First-principles data

α-quartz SiO2 [No. 154], B_Si–V_O center, overall spin moment 0 μB when the defect charge is +1, 1 μB when it is 0, metastable arrangement when it is 0 by DFT (r2SCAN) (remark: one vibration describes it poorly; such values missed their lab check) -> Huang–Rhys factor for lattice relaxation after the charge-state change 0 → +1, evaluated in charge state +1 82, effective mode energy in charge state +1, one-dimensional +1/0 configuration coordinate 32 meV, effective mode energy in charge state 0, one-dimensional +1/0 configuration coordinate 18 meV, 0 K emission peak width (FWHM) for capture of a VBM hole by the 0 charge state 0.54 eV